Calculated properties

Compound, Symmetry, Method, Result
Ce2Cs2HfS6, "C2/m, no. 12", r²SCAN+rVV10, site-resolved magnetic moment (Ce) 0.99 μ_B
CoO6Pb2Te, "R-3, no. 148", HSE06, calculated direct band gap 3.51 eV; bandgap calculated with spin–orbit coupling (SOC) 3.36 eV